Within PBEsol (partly with r2SCAN force constants) + T-matrix and Boltzmann transport, Fe on C's site in 3C-SiC (F-43m) (charge +1, 1 unpaired electron, Fe relaxed off the site, like an interstitial beside a vacancy, no free-carrier scattering) (remark: the same calculation in r2SCAN missed its lab check on dopants that give free carriers; the defect's scattering is probably a little low; leaves out scattering by the defect's spin or reorientation; may not be converged in the phonon mesh; from a small supercell, whose images affect the defect strongly; rough, as it relaxed to another structure than r2SCAN's; that move may be an artifact of one k-point; sensitive to a small gap between the defect's levels) is found to have a defect density threshold for 10% suppression of κph at room temperature of 1.7e+18 cm⁻³ and a defect density threshold for 50% suppression of κph at room temperature of 2.9e+19 cm⁻³.